DFT results

Formula; Space group; Method; Formation energy E_f of the most favorable swap defect between two different elements [eV]
TlTe₂; Cmcm; r²SCAN+rVV10; 0.34